formula  symmetry  case  theory  remark  result
rhombohedral ordered Sr0.5Ca0.5O  R-3m, No. 166  1/1 SL  r2SCAN  -  orientationally averaged effective hole mass (harmonic average) 0.881 m_e; G_H 68.14 GPa; E_Hill 167.7 GPa; Poisson's ratio (Hill) 0.230; longitudinal sound velocity v_l (polycrystalline) 6.753 km/s; shear sound speed (polycrystalline) 3.997 km/s
monoclinic ordered Si0.5Ge0.5O2  P21, No. 4  4/4 SL  r2SCAN  -  orientationally averaged effective hole mass (harmonic average) 3.240 m_e
monoclinic CaMgSn2O6  C2/m, No. 12  2/2 SL  r2SCAN  doubtful  orientationally averaged effective hole mass (harmonic average) 3.329 m_e
O1-NiO2  P-3m1, No. 164  -  HISS+SOC  -  orientationally averaged effective hole mass (harmonic average) 1.994 m_e
Ba2Ca2SeSTe2  P-1  2 + 2 superlattice  r2SCAN  -  orientationally averaged effective hole mass (harmonic average) 0.476 m_e
tetragonal AuGaS2  I-42d, No. 122  -  mTASK  -  orientationally averaged effective hole mass (harmonic average) 0.347 m_e
chalcopyrite MgSiSb2  -  -  HSE06  -  orientationally averaged effective hole mass (harmonic average) 0.196 m_e
trigonal MgZnC  P3m1, No. 156  3/3 SL  mTASK  -  orientationally averaged effective hole mass (harmonic average) 0.151 m_e
triclinic CaMgGeSiN4  P1, No. 1  2/2 SL  HSE06  -  orientationally averaged effective hole mass (harmonic average) 1.394 m_e
monoclinic Ba2Sr2SbBiO  Cm, No. 8  2/2 SL  r2SCAN  -  orientationally averaged effective hole mass (harmonic average) 0.310 m_e
AlInSe2  Pmmn  2 + 2 superlattice  r2SCAN  -  orientationally averaged effective hole mass (harmonic average) 0.176 m_e
Zn2Cd2S2SeTe  P-4  2 + 2 superlattice  PBEsol  -  orientationally averaged effective hole mass (harmonic average) 0.251 m_e; median ħω of optical transitions 4.898 eV
rhombohedral TiGaRuIr  R-3m, No. 166  2/2 SL  HSE06  -  orientationally averaged effective hole mass (harmonic average) 0.367 m_e
orthorhombic Li2TaNbFe2Sn2  Pmn21, No. 31  2/2 SL  HLE16  doubtful  orientationally averaged effective hole mass (harmonic average) 1.118 m_e
monoclinic LaYTa2O8  P2/c, No. 13  2/2 SL  BLYP  -  orientationally averaged effective hole mass (harmonic average) 2.157 m_e
trigonal Y2InGaC2O2  P3m1, No. 156  1/1 SL  PBEsol  -  orientationally averaged effective hole mass (harmonic average) 0.559 m_e; G_H 79.24 GPa; E_Hill 201.0 GPa; ω_max(Γ) of the simulation cell 612.7 cm-1; Poisson's ratio (Hill) 0.269; longitudinal sound velocity v_l (polycrystalline) 6.448 km/s
Li3AgH4Se4  P2  -  PBEsol  -  orientationally averaged effective hole mass (harmonic average) 0.648 m_e
monoclinic Al2SeSBrCl  Pm, No. 6  2/2 SL  mTASK  -  orientationally averaged effective hole mass (harmonic average) 1.333 m_e; median ħω of optical transitions 10.01 eV
monoclinic KBiSTe  P21/m, No. 11  -  r2SCAN  -  orientationally averaged effective hole mass (harmonic average) 0.925 m_e
tetragonal TiS2  I-42d, No. 122  -  r2SCAN  doubtful  orientationally averaged effective hole mass (harmonic average) 2.135 m_e
monoclinic Lu2TaNbO8  C2, No. 5  1/1 SL  HSE06  -  orientationally averaged effective hole mass (harmonic average) 1.693 m_e
HfZrO4  Pm  1 + 1 superlattice  r2SCAN  doubtful  orientationally averaged effective hole mass (harmonic average) 2.925 m_e
tetragonal CsAgCdSe2  I-4m2, No. 119  -  mBJ  doubtful  orientationally averaged effective hole mass (harmonic average) 0.849 m_e
monoclinic Cs2SnGeCl2Br4  Cm, No. 8  1/1 SL  r2SCAN  -  orientationally averaged effective hole mass (harmonic average) 0.071 m_e